Computed values

At the r2SCAN+D4 level, orthorhombic C3H9O3NS (space group P2_12_12_1) shows a lattice energy of 309.7 kJ/mol.